Computed values

[DFT (r2SCAN)] Sc on Si(110): interfacial energy γ = -2.18 J/m^2